First-principles data

WC predicts that rhombohedral K₂Sn₂O₃ (remark: doubtful: it includes the strain energy of another functional's geometry) has a heat of formation of -1.44 eV/atom.
PBEsol gives CCOC (Ca₂CuO₂Cl₂) [I4/mmm, tetragonal] a heat of formation of -2.14 eV/atom.
PBE predicts that BaPtSb [P-6m2, hexagonal] has a heat of formation of -0.94 eV/atom.
PBE+D3(BJ) gives a 2D slab of ordered W₀.₅Mo₀.₅S₂ [Cm, monoclinic] (1 layer) a heat of formation of -0.88 eV/atom.
TPSS predicts that Mg4SnSiGe2O12 [P1] (remark: doubtful: it includes the strain energy of another functional's geometry) has a heat of formation of -2.17 eV/atom.
MS2 predicts that AlI3O9 [P63] (remark: doubtful: it includes the strain energy of another functional's geometry) has a heat of formation of -1.02 eV/atom.
vdW-DF-cx predicts that ordered Hf₀.₅Zr₀.₅N [I4₁/amd, tetragonal] (remark: doubtful: it includes the strain energy of another functional's geometry) has a heat of formation of -2.19 eV/atom.
PBE predicts that PdNiGeSi [Pmn2₁, orthorhombic] (remark: doubtful: it includes the strain energy of another functional's geometry) has a heat of formation of -0.39 eV/atom.
PBE predicts that FeCoB₂ [Pmn2₁, orthorhombic] (remark: doubtful: it includes the strain energy of another functional's geometry) has a heat of formation of -0.36 eV/atom.
LAK gives pyrochlore yttrium zirconate (remark: doubtful: it includes the strain energy of another functional's geometry) a heat of formation of -3.86 eV/atom. Experiment gives Y2Zr2O7 (Fm-3m) a formation enthalpy of -985.18 kcal/mol, or -3.8838 eV/atom (298 K).
LDA gives CsRbZrF₆ [P-3m1, trigonal] (remark: doubtful: it includes the strain energy of another functional's geometry) a heat of formation of -3.60 eV/atom.
PBE gives Ga2CO [P3m1] a heat of formation of -0.46 eV/atom.
PBE gives ordered Cs₀.₅Na₀.₅Cl [R-3m, rhombohedral] a heat of formation of -1.85 eV/atom.
PBE predicts that Ag₄SO [P-43m, cubic] has a heat of formation of -0.09 eV/atom.
LDA gives TaNSe [P2₁/c, monoclinic] a heat of formation of -0.93 eV/atom.
LDA predicts that Sn₄S₅TeSe₂ [Cm, monoclinic] has a heat of formation of -0.41 eV/atom.
PBEsol predicts that HfGeSi2N4O2 [P1] (remark: doubtful: it includes the strain energy of another functional's geometry) has a heat of formation of -1.43 eV/atom.
revTPSS gives Pb5S4Se [Immm] (remark: doubtful: it includes the strain energy of another functional's geometry) a heat of formation of -0.56 eV/atom.
rSCAN gives GeBi2Te4 [R3m] (remark: doubtful: it includes the strain energy of another functional's geometry) a heat of formation of -0.17 eV/atom. In experiments on GeBi2Te4 (R-3m), the formation enthalpy is -114 kJ/mol.
PBEsol predicts that rubidium(I) oxide (Rb₂O) [R-3m, rhombohedral] (remark: doubtful: it includes the strain energy of another functional's geometry) has a heat of formation of -0.96 eV/atom. In the lab, Rb2O (Fm-3m) shows a formation enthalpy of -78.9 kcal/mol (marked doubtful in source).
PBE predicts that ordered Ge₀.₅Si₀.₅O₂ [C222₁, orthorhombic] (remark: doubtful: it includes the strain energy of another functional's geometry) has a heat of formation of -2.09 eV/atom.
PBE predicts that Ta3Nb2VN6 [P31m] has a heat of formation of -1.15 eV/atom.
r²SCAN gives Li2IrReO6 [R-3] (remark: doubtful: it includes the strain energy of another functional's geometry) a heat of formation of -1.64 eV/atom.
r²SCAN gives ordered Sn₀.₅Ge₀.₅O₂ [P-42₁m, tetragonal] (remark: doubtful: it includes the strain energy of another functional's geometry) a heat of formation of -1.87 eV/atom.
PBE+D3(BJ) gives CuC2N2S2 [P-1] (remark: not the ground state) a heat of formation of 0.25 eV/atom.
PBEsol predicts that TiV₇Al₄C₄ [Pm, monoclinic] has a heat of formation of -0.60 eV/atom.
LDA predicts that BiSbSe3 [R3m] (remark: doubtful: it includes the strain energy of another functional's geometry) has a heat of formation of -0.30 eV/atom.
PET-OMat-S (machine-learned potential) gives a 2D slab of Hf₃ZrSn₄Te₁₆ a heat of formation of -0.46 eV/atom.
PBE predicts that Hf2ZrCN2 [Pm] (remark: doubtful: it includes the strain energy of another functional's geometry) has a heat of formation of -1.52 eV/atom.
PBE predicts that ThCr2Si2-type BaRu₂As₂ has a heat of formation of -0.67 eV/atom.
rev-vdW-DF2 predicts that MnFeTe₂ [P-4m2, tetragonal] has a heat of formation of -0.06 eV/atom.
SevenNet-0 (machine-learned potential) predicts that ordered Cd₀.₅Zn₀.₅O [P3m1, trigonal] has a heat of formation of -1.21 eV/atom.